Simulation summary

| compound | symmetry | system | functional | remark | result |
|---|---|---|---|---|---|
| C2Lu2N4O | C2/c | - | DFT (PBEsol) | - | hole effective mass (harmonic mean over directions) 1.507 m0 |
| LiNaBi2Ti4O12 | Amm2 | - | DFT (PBEsol) | doubtful: it relaxed to a cell whose proportions differ from the given one's by over 8% | hole effective mass (harmonic mean over directions) 1.305 m0 |
| Br2I2K2Te | P4_2/mnm | - | DFT (PBEsol) | doubtful | hole effective mass (harmonic mean over directions) 2.675 m0 |
| Rb2AgTlF6 | C2/m | +2% uniaxial strain along [100] | DFT (PBEsol) | doubtful | hole effective mass (harmonic mean over directions) 1.604 m0 |
| AlB2Ga2N5 | Imm2 | +5.4% shear strain between [010] and [001] | r2SCAN meta-GGA | doubtful | hole effective mass (harmonic mean over directions) 0.809 m0 |
| Rb2CuRhF6 | Fm-3m | - | DFT (PBEsol) | doubtful | hole effective mass (harmonic mean over directions) 0.896 m0 |
| C4H20B4Cl2N2O6 | P-1 | +2.4% uniaxial strain along [010], other dimensions held | r2SCAN+D3(BJ) | doubtful | hole effective mass (harmonic mean over directions) 6.985 m0 |
| AgFRaS | P4/nmm | +3% uniaxial strain along [001] | TASK | - | hole effective mass (harmonic mean over directions) 1.046 m0 |
| AuO3V | R-3 | - | EV93 | - | hole effective mass (harmonic mean over directions) 1.653 m0; median of the energy distribution of optical transitions 3.206 eV |
| Pb6Zn4Se2TeS7 | Pm | - | WC | - | hole effective mass (harmonic mean over directions) 0.580 m0 |
| MoSe6W2 | P-6m2 | -0.75% biaxial strain in the (0001) plane | GFN1-xTB (tight binding) | doubtful: it relaxed to a cell whose proportions differ from the given one's by over 8% | hole effective mass (harmonic mean over directions) 0.821 m0; E_strain 1.246 meV/atom; average in-plane stress (tensile positive) -1.385 GPa |
| HgNaTe | C2/m | - | DFT (PBEsol) | - | hole effective mass (harmonic mean over directions) 0.364 m0 |